DFT results

Formula & Symmetry & Case & Theory & Remark & net magnetization [μ_B/atom] \\
\hline
LiLa2FeO6 & #148 & uniaxial strain ∥ [0001]: +1.5% & mBJ & not the ground state & 0.3 \\
Fe4Co3PdB4 & Amm2 & - & r2SCAN & - & 1.1 \\
D03 Fe3Ga & Fm-3m & - & v2-sregTM & - & 1.6 \\
Mn4PtPdNi2 & Cmmm & at 10 GPa & PBEsol & - & 1.0 \\
Ca2OsBiO6 & R-3 & -3% biaxial strain in the (0001) plane & PBEsol & - & 0.3 \\
ordered CeSeBr0.5Cl0.5 & #115 & - & OFR2 & - & 0.3 \\
FeNiMn2O6 & #146 & - & SCAN & not the ground state & 1.2 \\
CuCoP2O7 & #5 & pressure: 16 GPa & r2SCAN0 & doubtful & 0.4 \\